Simulation summary

Q: What does r²SCAN+rVV10 give for Fm-3m LaBi(100) on Fm-3m GeTe(100) (remark: this method failed a lab check: work of separation)?
A: The ideal work of separation (W_sep) is 0.71 J/m².

Task: estimate the r²SCAN+rVV10 result for Cm AlGa3N4(010) [wurtzite (11-20)] on a P6_3mc aluminum nitride (11-20) substrate.
Answer: ideal work of separation (W_sep) 5.17 J/m², closest atomic contact across the interface 1.87 Å and dipole potential step across the interface 0.34 eV

Q: What does r²SCAN+rVV10 give for Fm-3m Co2MnSi(111) on a R-3m bismuth telluride (0001) substrate (remark: this method failed a lab check: work of separation)?
A: The ideal work of separation (W_sep) is 1.97 J/m².

Task: estimate the r²SCAN+rVV10 result for P63/mmc Hf(0001) on I4/mmm Ba2SnO4(001) (remark: this method failed a lab check: work of separation).
Answer: ideal work of separation (W_sep) 1.11 J/m²

Q: What does r²SCAN+rVV10 give for I-42d copper indium diselenide (103) on an I-42d copper aluminum ditelluride (103) substrate, coincidence cell 2?
A: The ideal work of adhesion is 1.40 J/m², the minimum atom–atom separation across the interface is 2.42 Å and the potential energy step across the interfacial dipole layer is -0.27 eV.

Q: What does r²SCAN+rVV10 give for bilayer NiTeSe (remark: this method failed a lab check: work of separation)?
A: The work of adhesion (W_ad) is 0.638 J/m².

Task: estimate the r²SCAN+rVV10 result for the tungsten(110)/niobium pentoxide (110) (B-type pentoxide structure) interface (remark: this method failed a lab check: a work of adhesion's change between two substrates).
Answer: separation work 1.77 J/m², effective work of adhesion min(W_sep, 2γ_metal) 1.77 J/m² and angle of contact 123 degrees

Q: What does r²SCAN+rVV10 give for Pmmm KAuO2(010) on P-4m2 InGaAs2(001) [zincblende (100)]?
A: The ideal work of separation (W_sep) is 0.58 J/m², the closest atomic contact across the interface is 2.03 Å and the dipole potential step across the interface is -3.53 eV.